Simulation summary

Compound  Space group  Method  Electron effective mass m* [m0]
C30H46  P-1  r2SCAN+rVV10  14.00